Computed values

formula, space group, system, functional, remark, result
a-SiO₂ (4.1 OH/nm²), -, "reaction O-H* + WF6 → O-WF5* + HF at a full inhibitor layer of bis(dimethylamino)dimethylsilane (bound by SiMe2(NMe2)2 + H* → SiC4H12N* + C2H7N; 2.1 per nm²), supercell area of 1.45 nm²", HSE06-D3(BJ)//r2SCAN+rVV10, not checked against measurements; one patch of a glass that a learned potential made; the slab has a lower form, "transition-state energy relative to the separated reactants 0.91 eV; activation energy Ea referenced to the adsorbed state 1.37 eV; ΔETS = ETS(with inhibitor) − ETS(without inhibitor), best site on each surface 0.83 eV; reaction energy with the products still adsorbed, referenced to the separated reactants 0.29 eV; E(separated products) − E(separated reactants) 0.33 eV"
non-polar orthorhombic (Pbcn) HfO2 with Gd on 6.25% of the cation sites and Nb on 6.25% of the cation sites, -, "stress-free, one quasi-random Hf28Gd2Nb2O64 cell", r2SCAN+rVV10, not checked against measurements, "energy difference from the polar Pca2_1 phase, E − E(Pca2_1) 62.8 meV per formula unit"
beta-Ga2O3, C2/m, "P on O's site, in its lowest form at each charge", DD-r2SCAN, not checked against measurements, "relaxation volume in charge state +1 with the Fermi level at the valence band maximum 15.6 Å3; Ω_rel for q = +1 with EF at the conduction-band minimum 22.8 Å3; change in formation energy per unit tensile biaxial strain in the (001) plane for charge state +1 with the Fermi level at the valence band maximum -407 meV/%; slope of defect formation energy vs. tensile strain, uniaxial stress along [100], charge +1, Fermi level at the valence band edge -136 meV/%"
"aqueous conversion of [Ce(C6H5O2)(H2O)7]²⁺ (capped square antiprismatic, doublet, ligand bound by 1 phenolic O and 1 phenolic OH, protonated at coordinated phenolic O) to [Ce(C6H5O2)(H2O)6]²⁺ (square antiprismatic, doublet, ligand bound by 1 phenolic O and 1 phenolic OH, protonated at coordinated phenolic O)", -, "balanced by liquid water; ligand, in any protonation state: catecholate", ωB97M-V/SMD//B3LYP-D4 with no outer waters, not checked against measurements, standard free energy change ΔG° at 25 °C -4.3 kJ/mol
Si-rich a-SiN:H with 13 at.% H (Si₅₂N₅₆H₁₆ model), -, "reaction Si-N + H2O → Si-OH + H-N of one molecule with one Si-N bond, at one 1.81 Å bond picked for a low product, with the attacked Si bonded to 1 H, 2 N and 1 Si, and the leaving N to 3 Si at angles of 107° and 133° to the bond", rev-vdW-DF2 on r2SCAN+rVV10 geometries, not checked against measurements; the glass is a bond-switching model; includes a lasting rearrangement of the glass, E(pre-reaction complex) − E(empty glass) − E(free molecule) -0.34 eV
single Pd adatom on H-terminated Si(111) (one H per surface Si atom), -, -, PBEsol, "the same calculation in r2SCAN+rVV10 missed its lab check on barriers; it lies within the top layers, so is no ordinary adatom", lowest hopping diffusion barrier 0.485 eV
bare platinum(111), -, "HfI4 adsorbed, supercell area of 1.07 nm²", RPBE//r2SCAN+rVV10, not checked against measurements; its electronic state is in doubt, "molecular E_ads, negative for exothermic adsorption -1.37 eV"
rock-salt MgO, -, "substitutional Ba impurity at the Mg site (Ba_Mg), charge state q = 0", r2SCAN + T-matrix, not checked against measurements, ν_res for phonon scattering 3.2 THz
bare copper(111), -, "inhibitor layer of butylamine (bound by BuNH2 → C4H10N* + ½ H2), supercell area of 1.48 nm²", optB88-vdW//r2SCAN+rVV10, r2SCAN+rVV10 missed its lab check on layers' densities and losses; the full layer is unfavourable at 200 °C and 100 Pa, reaction energy per additional molecule on increasing the coverage from 5.4 to 6.1 nm⁻² -0.22 eV; reaction energy per additional molecule on increasing the coverage from 6.1 to 6.7 nm⁻² 2.57 eV
α-SnO, P4/nmm, "Ag on Sn's site, with the pure elements as reservoirs", HSE06, an unsure finite-size correction; not checked against measurements, "formation energy ΔEf with the Fermi level at the center of the bandgap 1.26 eV; stable charge state q at midgap EF -1 e; defect formation energy ΔHD,q (q = -1, EF = EV) 1.43 eV"
monoclinic HfO₂, -, "pair made of a substitutional Si impurity at the Hf site and a substitutional Sn impurity at the Hf site (Si_Hf–Sn_Hf), charge -2, C1 symmetry, local vibrational mode: the 3rd highest of 3", RPBE at r2SCAN's lattice, "its lab check passed, but had no case like this; the structure may be metastable in r2SCAN; may lie within the host's longitudinal optical band", vibrational frequency in the harmonic approximation 820 cm-1
"In-Ga-Zn oxide (amorphous, 3:1:2 metal atomic ratio)", -, "O atom (neighbours In at 2.14 Å (which has 6 O), In at 2.15 Å (5 O), In at 2.20 Å (5 O), In at 2.53 Å (5 O); 2.52 Å from the defect) at an O vacancy (charge +1; the missing O was bonded to 3 In; nearest metals In at 2.0 Å, In at 2.0 Å, In at 2.2 Å, Ga at 3.5 Å and Zn at 3.7 Å)", HSE06 on r2SCAN geometries, a learned potential made the glass; this form is never the stable one in HSE06, s-orbital spin population in the atom's PAW sphere 0.009 electrons; p-projected spin density integrated over the atomic PAW sphere 0.035 electrons